According to r²SCAN+rVV10, the reaction O-H* + TaCl5 → O-TaCl4* + HCl at a full inhibitor layer of (dimethylamino)trimethylsilane (bound by SiMe3(NMe2) + H* → SiC3H9* + C2H7N; 0.7 per nm²) on methylated a-SiO<sub>2</sub> representing SiOCH, with surface densities of 2.8 nm⁻² for Si-CH<sub>3</sub> and 1.4 nm⁻² for OH (in-plane cell area 1.45 nm²) (remark: not checked against measurements; one patch of a glass that a learned potential made; the slab may have a lower form) has an E<sub>TS</sub> − E(separated reactants) of 1.47 eV, an E<sub>TS</sub> − E<sub>IS</sub>, with the adsorbed state as initial state (IS) of 1.98 eV, an increase in TS energy caused by the inhibitor, relative to the uninhibited surface, each at its best site of 1.81 eV, an energy change of reaction from isolated reactants to adsorbed products of -0.13 eV and a ΔE<sub>rxn</sub> (separated reactants → separated products) of 0.13 eV.